Ti2Ru3Al intermetallic (P4/mmm, tetragonal), +1.2% equibiaxial strain in (001)
functional: DFT (r2SCAN)
unit-cell edge length a: 3.084 Å
unit cell dimension c: 8.999 Å
crystal density: 8.264 g/cm^3
mean NN distance: 2.636 Å
minimum distance from Al to its nearest neighbors: 2.639 Å
d_max from Al to its first coordination shell: 2.639 Å